[r2SCANh] Ra2AcSbO6 in I4/m: net magnetization = 0.00 μB/atom
[r2SCAN meta-GGA] KOH in P4/nmm, No. 129: net magnetization = 0.00 μB/atom
[HSEsol] Na₂ZnSiTe₄ in P4/nbm, No. 125: net magnetization = 0.00 μB/atom
[r2SCAN+rVV10] PtSi₂As₂ in P2₁, No. 4: net magnetization = 0.00 μB/atom
[r2SCAN meta-GGA] Ba2MgZnGe2 in P-4m2: net magnetization = 0.00 μB/atom
[r2SCAN+U+rVV10] RbFeCl4 in Pnma: net magnetization = 0.00 μB/atom
[r2SCAN+U] Co₅F₁₂ in P-1, No. 2 (remark: the magnetic order is undecided): net magnetization = 0.53 μB/atom
[DFT (PBE)] Pb(IO₃)₂ in C2/c, No. 15: net magnetization = 0.00 μB/atom
[r2SCAN meta-GGA] ZrS3 in P21/m: net magnetization = 0.00 μB/atom
[r2SCAN meta-GGA] KSrNiSb in Pnma, No. 62: net magnetization = 0.00 μB/atom
[r2SCAN meta-GGA] Pr₂Fe₂O₃Se₂ in I4/mmm, No. 139 (remark: 4f moments left out): net magnetization = 0.00 μB/atom
[r2SCAN+rVV10] Rb₃Au₂I in P-3m1, No. 164: net magnetization = 0.00 μB/atom
[r2SCAN meta-GGA] RbPd₂Pb in R-3m, No. 166: net magnetization = 0.00 μB/atom
[HSE06 hybrid DFT] KNaZn₂P₂ in P-3m1, No. 164: net magnetization = 0.00 μB/atom
[r2SCAN meta-GGA] Ca3EuN2H2 in R3m (remark: the magnetic order is undecided): net magnetization = 0.88 μB/atom
[r2SCAN meta-GGA] Ba3MoO6 in P-1: net magnetization = 0.00 μB/atom
[r2SCAN+rVV10] BaCa₂Sb₂ in P-3m1, No. 164: net magnetization = 0.00 μB/atom
[HSEsol] CsTlI₂ in Fm-3m, No. 225: net magnetization = 0.00 μB/atom
[r2SCAN meta-GGA] LaMnCoGe2 in P4/nmm: net magnetization = 0.00 μB/atom
[r2SCAN meta-GGA] ScMgGe in I4/mmm, No. 139: net magnetization = 0.00 μB/atom
[r2SCAN+rVV10] Fe₂Te in Cmcm, No. 63 (remark: the magnetic order is undecided): net magnetization = 1.84 μB/atom
[r2SCAN+D4] Hg₇O₆Cl₂ in P-1, No. 2: net magnetization = 0.00 μB/atom
[r2SCAN meta-GGA] Rb(ClO4)He in F-43m: net magnetization = 0.00 μB/atom
[DFT (PBE)] Sr₂MgPt₃ in R-3m, No. 166: net magnetization = 0.00 μB/atom